Simulation summary

rhombohedral ordered LiMg$_{0.5}$Zn$_{0.5}$N in R3m, no. 160 (+1.5% [11$\bar{2}$0]/[1$\bar{1}$00] shear strain) was studied in HSE06, where its computed bandgap energy equals 2.61 eV.

Within LDA, tetragonal ordered Cd$_{0.8}$Hg$_{0.2}$S in I$\bar{4}$m2, no. 119 is found to have a computed bandgap energy of 0.77 eV.

trigonal Hg$_3$Cd$_3$S$_5$Se in P3m1, no. 156 was studied in vdW-DF3-opt2, where its computed bandgap energy equals 0.00 eV.

tetragonal K$_2$MgGeO$_4$ in I$\bar{4}$, no. 82 was studied in HSE06, where its computed bandgap energy equals 5.44 eV.